P63/mmc Mg(0001) on P21/c ZrO2(110) by r2SCAN+rVV10 -> shortest distance across 1.99 Å, interface dipole 1.36 eV
ordered Bi2Se1.5S1.5 (Pmc2_1) by r2SCAN+D4 -> bulk modulus 33 GPa
Nb3Te4 (P6_3/m) by r2SCAN+rVV10 -> formation energy -0.56 eV per atom
Al2O3 (0001) [R-3c] with a PdAs2 (111) [Pa-3] overlayer by r2SCAN+rVV10 (remark: this method failed a lab check: work of separation) -> work of separation 0.887 J/m²
Fm-3m Pt(111) on C2/c SnNb2O6(100) by r2SCAN+rVV10 (remark: this method failed a lab check: work of separation) -> work of separation 1.47 J/m²
Tb2O2Te (103) [I4/mmm]/InP (110) [F-43m] heterostructure by r2SCAN+rVV10 with HSE06 band edges (remark: 4f levels left out) -> valence offset (film less substrate) 0.107 eV, conduction offset (film less substrate) 0.490 eV
Lu2O3 (100) [Ia-3] with a CuI (11-20) [P6_3mc] overlayer by r2SCAN+rVV10 -> work of separation 1.01 J/m², shortest distance across 1.85 Å, interface dipole 1.33 eV
BiBrTe on PtTeSe by r2SCAN+rVV10 with HSE06 band edges (remark: this method failed a lab check: barrier for holes) -> hole barrier from the lower sheet into the upper 0.346 eV
Pd solute in Cu at 400 K by DFT-r2SCAN -> free energy of segregation to grain boundaries -0.204 eV, segregation energy at the deepest site -0.374 eV, volume added per dissolved atom 4.03 Å³
InGaZnO4 (11-20) [R3m] with a ThN (111) [Fm-3m] overlayer by r2SCAN+rVV10 -> shortest distance across 2.22 Å, interface dipole -0.293 eV
HfO2 (111) [Fm-3m] with a CoSn2 (100) [I4/mcm] overlayer by r2SCAN+rVV10 (remark: this method failed a lab check: work of separation) -> work of separation 0.427 J/m²
Te3SeO8 (001) [P-1]/CaSO4 (001) [Cmcm] heterostructure by r2SCAN+rVV10 with HSE06 band edges -> valence offset (film less substrate) 0.873 eV, conduction offset (film less substrate) -3.43 eV
CoGe (001) [C2/m] with a Cu (110) [Fm-3m] overlayer, coincidence cell 3 by r2SCAN+rVV10 -> shortest distance across 2.27 Å, contact potential 0.636 eV
CuScO2 (11-20) [P6_3/mmc] with a ZnIn2Se4 (100) [I-4] overlayer by r2SCAN+rVV10 -> work of separation 0.676 J/m², shortest distance across 2.23 Å, interface dipole 1.24 eV
I4mm Pb2ZrTiO6(110) [perovskite (100)] on Pm-3m PbTiO3(110) by r2SCAN+rVV10 -> shortest distance across 1.95 Å, interface dipole 0.0430 eV
SiS2 (010) [Ibam] with a LaP (100) [Fm-3m] overlayer by r2SCAN+rVV10 -> work of separation 0.275 J/m², shortest distance across 3.28 Å, interface dipole 0.0991 eV